First-principles data

At the DFT (PBE) level, a sheet of Fe4S2TeSe (remark: doubtful: the cell and its end members may not have kept one structure) shows an energy of mixing from Fe2SSe and Fe2STe as such sheets of -1.120 meV/atom.